Simulation summary

a Ge dangling bond (backed by two Ge and one Si) near the interface of SiO2 on relaxed Si0.25Ge0.75(001), 0.5 Å into the Si0.25Ge0.75 from interface 2 by r2SCAN meta-GGA (remark: one site in one model; the same calculation in HSE06 failed its lab check on Si and SiC) => (0/-1) charge transition level above the VBM of Si0.25Ge0.75 0.14 eV